When a Si atom (bonded to 2 Si at 2.37 to 2.50 Å and 1 Ge at 2.41 Å; 1.9 Å from the defect's centre; 3.5 Å into the Si0.5Ge0.5 from the interface) at a Si vacancy (charge -1; spin moment 1 μB; 4.9 Å into the Si0.5Ge0.5 from the interface) in a stack of Si$_{0.5}$Ge$_{0.5}$ biaxially strained to match the underlying Si(001) substrate is calculated with PBEsol ΔSCF on HSE06 geometries (remark: atoms' shifts narrowly missed their lab check; one small model of the interface; includes a move of the unpaired electrons, which photoemission may not show; the frozen core made Si's shifts 12% too large in test molecules), the core-hole screening contribution to the Si 2p shift with respect to the same atom in the absence of the defect is -0.42 eV.